Calculated properties

| Compound | Space group | System | Functional | Remark | Result | experiment |
|---|---|---|---|---|---|---|
| cesium lead bromide (CsPbBr3) | R-3c | - | HSE06 | - | length of lattice vector a 8.456 Å; lattice constant c 20.12 Å; ρ 4.637 g/cm^3; ⟨dNN⟩ 3.146 Å; shortest Pb nearest-neighbour distance 3.009 Å; longest Pb bond length in the first coordination shell 3.009 Å | CsPbBr3 (orthorhombic, Pnma): density 4.86 g/cm³ |
| BeCd3ZnTe5 | R3m | - | SOGGA | - | V/N 30.1 Å3/atom | - |
| permingeatite (Cu3SbSe4) | - | - | r2SCAN | without LO-TO splitting | maximum zone-center phonon frequency (no LO-TO splitting) 206 cm-1 | - |
| 4Hb-TaS2 | P63/mmc | +0.5% biaxial strain in the (0001) plane | HSEsol | - | DOS near EF (about ±0.4 eV) 0.438 states/eV per atom | - |
| ordered Ba0.75Ca0.25 | P-6m2 | - | LDA | - | DOS near EF (about ±0.2 eV) 1.438 states/eV per atom | - |
| RbNaAg2Se2 | P-3m1 | - | HSE06 | - | theoretical energy band gap 0.95 eV | - |
| Mn2CoZn | P4mm | +0.75% (100) biaxial strain | PET-OMat-S (machine-learned potential) | - | minimum optical phonon frequency ω_min at the Γ point (imaginary modes negative) 172.7 cm-1 | - |
| GaAl4P2As3 | I-4m2 | - | r2SCAN | - | heat of formation -0.63 eV atom⁻¹ | - |